DFT results

With r²SCAN, we obtain for monoclinic NPt2Sr6 (space group P2_1/c) an elastic stiffness constant C46 of -0.4 GPa.